DFT results

crystal, symmetry, system, functional, volume per atom [Å³ per atom]
LiTlCd₃Zn₇Co₂S₁₃, Cm, -, r²SCAN, 20.8
RbAcTe2, Fm-3m, -, r2SCAN+rVV10, 35.1
titanium tantalum vanadium nitride (Ti₂TaVN₆), P-4m2, -, r²SCAN, 10.7
barium tin ruthenium oxide (BaSnRuO₅), Pbam, -, HSE06, 14.2
LaZnO2, Amm2, -, r²SCAN, 14.6
Sc(AsF₆)F₂, P-1, -, HSE06+D3, 13.8
PdPt₂Au intermetallic, P4/nmm, -, r²SCAN, 15.7
gallium germanide (Ga₂Ge), Pmna, no spin, r²SCAN, 20.7